DFT results

Calculations on NaInSi2O6 [C2/c] with r2SCAN yield a D_calc of 4.13 g cm⁻³, an energy relative to competing phases of -30 meV atom⁻¹ and a cohesive energy per atom of 5.62 eV/atom. When NaInSi2O6 (C2/c) is measured, the density is 4.13 g/cm³ (pyroxene, calculated from X-ray cell).

Calculations on PrPtSi [I41md] with PBE yield a D_calc of 9.22 g cm⁻³, an energy relative to competing phases of -79 meV atom⁻¹ and a density of states at the Fermi level of 0.75 per eV per atom.

Calculations on Cu2SiO4 [I41/a] with BEEF-vdW yield a D_calc of 4.38 g cm⁻³.

With r2SCAN+rVV10, we obtain for Ag2AuSbTe3 [Cc] a D_calc of 7.78 g cm⁻³ and a cohesive energy per atom of 2.97 eV/atom.

With r2SCAN, we obtain for tetragonal LaOF [P4/nmm] a D_calc of 6.05 g cm⁻³, an energy relative to competing phases of 90 meV atom⁻¹ and a cohesive energy per atom of 6.61 eV/atom. Measurements on LaOF (CaF2 type, Fm-3m) find a density of 6 g/cm³ (X-ray density from lattice constants, X-ray diffraction).

Calculations on ThTi2Si2C [P4/mmm] with r2SCAN yield a D_calc of 6.65 g cm⁻³, an energy relative to competing phases of -18 meV atom⁻¹, a cohesive energy per atom of 6.23 eV/atom and a density of states at the Fermi level of 0.50 per eV per atom.

Calculations on K2Ni3O6(O2) [P-1] with r2SCAN+U yield a D_calc of 3.38 g cm⁻³ and a density of states at the Fermi level of 0.16 per eV per atom.

Calculations on FeAsSe [P213] with r2SCAN yield a D_calc of 6.94 g cm⁻³ and a cohesive energy per atom of 3.52 eV/atom. Experimentally, FeAsSe (arsenopyrite type, P21/c) has a density of 7.24 g/cm³ (298 K, X-ray density).

Calculations on RbV3(SO4)2(OH)6 [R-3m] with r2SCAN+U yield a D_calc of 3.21 g cm⁻³ and an energy relative to competing phases of -26 meV atom⁻¹.

Calculations on orthorhombic lanthanum titanium trioxide [Pnma] (no spin) with PBE yield a D_calc of 6.24 g cm⁻³, a cohesive energy per atom of 6.98 eV/atom and a density of states at the Fermi level of 0.48 per eV per atom.

Calculations on BaCu2As2 [I4/mmm] with PBEsol yield a D_calc of 6.97 g cm⁻³ and a density of states at the Fermi level of 0.46 per eV per atom.

Calculations on MnSiO3 [R-3] with r2SCAN+U+rVV10 yield a D_calc of 4.61 g cm⁻³ and an energy relative to competing phases of 91 meV atom⁻¹. Experiment gives MnSiO3 (rhodonite, P-1) a density of 3.62 g/cm³ (natural mineral, Pajsberg, may contain Ca).